Simulation summary

## P-on-Ge defect in atomic layer 5 (site 3, next to 3 Ge and 1 Si atoms) of the Si0.5Ge0.5/amorphous Ti0.50(Si,Ge)0.50 junction, sample 9
r2SCAN results
volume increase due to the dopant: 0.692 Å³
energy remaining after the dopant is removed: 0.00047 eV
absolute value of the volume change that persists after the dopant is removed: 0.84 Å³